{"compound": "sapphire (aluminium oxide)", "system": "substitutional Ca impurity at the Al site complexed with the Cu interstitial (Ca_Al–Cu_i), charge +2, spin 1, about C1 symmetry, nucleus: Cu with 6 O at 1.87 to 1.92 Å and 1 Al at 2.27 Å, part of the defect and with the most spin", "method": "DD-PBE0 on HSE06 geometries", "remark": "not checked against measurements", "copper-63 quadrupolar coupling constant [MHz]": 14.3}